CoBr2 (Pnnm) by r2SCAN+rVV10 → heat of formation -0.58 eV/atom [lab value: CoBr2 (C6, P-3m1): formation enthalpy = -220.9 kJ/mol (298 K)]